Formula  Space group  Method  Total magnetic moment per atom [Bohr magnetons per atom]
CePd2Al  Pnma, #62  r2SCAN  0.00
monoclinic Rb$_3$Ni$_2$PaO$_6$  C2/m  r2SCAN+U  0.33
tetragonal Sc$_3$SiC  P4/mbm  r2SCAN  0.00
Tl3Bi3UTe8  R-3m, #166  r2SCAN+rVV10  0.00
orthorhombic ordered Zr$_{0.1875}$Ti$_{0.8125}$  Amm2  r2SCAN  0.00
monoclinic Ti$_6$Co$_3$Ni  P2$_1$/m  r2SCAN  0.00
hexagonal La$_3$CoAl$_3$Ge$_2$  P-62m  r2SCAN  0.00
tetragonal La$_2$MnNi$_4$Ge$_3$  P-4m2  r2SCAN  0.00
triclinic Ag$_2$PbPuBr$_8$  P-1  r2SCAN+U  0.33
Fr4CrTe4  I-42m  r2SCAN+rVV10  0.00
K2LiNpBr6  P21/c  r2SCAN+U  0.40
tetragonal Sc$_2$HfZn$_3$  P4/mmm  r2SCAN  0.08